First-principles data

Gold diffusion via vacancies in tetragonal Mo1 Si2 (space group I4/mmm) (substitutional on the Mo site, paired with V_Mo) was studied in PBEsol on r2SCAN geometries (remark: not checked against measurements; may not be converged with the cell's size), where its solute-vacancy binding energy (positive if they attract) equals 0.35 eV. Lithium diffusion via vacancies in cubic Al1 Ru1 (space group Pm-3m) (substitutional on the Ru site, paired with V_Ru) was studied in PBEsol on r2SCAN geometries (remark: not checked against measurements), where its solute-vacancy binding energy (positive if they attract) equals 0.24 eV.